First-principles data

We ran HISS on nickel monogermanide in No. 129 (ε_biax = -4.5% in the (110) plane, all other strains zero) and found that its density of electronic states g(E) within roughly 0.2 eV on either side of the Fermi level is 0.199 states/eV per atom, its mean Fermi velocity ⟨vF⟩ is 8.784 10⁵ m/s, its energy relative to the unstrained structure is 84.94 meV/atom and its mean in-plane stress σ∥ (positive = tensile) is -27.60 GPa.

We ran hybrid DFT (HSE06) on ordered Mg₀.₂Cd₀.₈Se₀.₂Te₀.₈ in No. 44 and found that its lowest Γ-point phonon frequency excluding acoustic modes (imaginary reported as negative) is 31.67 1/cm.

When LaAg₂GaS₄ in No. 82 is calculated with DFT (r2SCAN), the CBM effective mass is 0.35 m_0.

When NaSrAlH6 in F-43m is calculated with DFT (r2SCAN), the E_f is -0.39 eV per atom.

When Sr₂CuO₂Cl in No. 166 is calculated with DFT (r2SCAN), the bulk modulus B is 56 GPa.

When TiIrGe in F-43m is calculated with LAK, the density of electronic states g(E) within roughly 0.2 eV on either side of the Fermi level is 1.421 states/eV per atom, the mean Fermi velocity ⟨vF⟩ is 2.337 10⁵ m/s, the unscreened plasma energy averaged over polarisation directions is 3.852 eV and the ρ × λ (directional average) is 9.137 10⁻¹⁶ Ω m².

We ran DFT (PBEsol) on Sc₆Co₃IrSn₂ in No. 107 and found that its formation energy referenced to the P4/mmm phases of Sc₃Ir₂Sn and Sc₃Co₂Sn is -2.694 meV/atom, its polycrystalline Poisson's ratio ν (Hill average) is 0.305, its polycrystalline longitudinal sound velocity is 4.752 km/s, its aggregate shear-wave velocity VS is 2.517 km/s and its Debye temperature derived from elastic moduli is 323.1 K.

When CaZnAgIn in No. 216 (same cell size and shape as CaAuAgIn) is calculated with DFT (r2SCAN), the density of electronic states g(E) within roughly 0.2 eV on either side of the Fermi level is 0.309 states/eV per atom and the mean Fermi velocity ⟨vF⟩ is 9.361 10⁵ m/s.

We ran DFT (PBEsol) on Mo₂P₃ in No. 187 (+0.75% isotropic strain within the (0001) plane) and found that its density of electronic states g(E) within roughly 0.2 eV on either side of the Fermi level is 0.223 states/eV per atom, its energy relative to the unstrained structure is 1.428 meV/atom and its mean in-plane stress σ∥ (positive = tensile) is 1.949 GPa.

When ZnAl₂SeS₃ in No. 8 is calculated with DFT (PBEsol), the static k value is 8.5.

When SrRu₂O₆ in No. 162 is calculated with DFT (PBEsol), the lowest Γ-point phonon frequency excluding acoustic modes (imaginary reported as negative) is 105.9 1/cm.

When HfZr3B4 in Cm is calculated with PET-OMAD-S (machine-learned potential), the lowest Γ-point phonon frequency excluding acoustic modes (imaginary reported as negative) is 147.2 1/cm.